{"compound": "Ca-Mg-Ga compound CaMg2Ga4", "space_group": "C2/c", "method": "DFT (r2SCAN)", "net magnetization [μB/atom]": 0.00}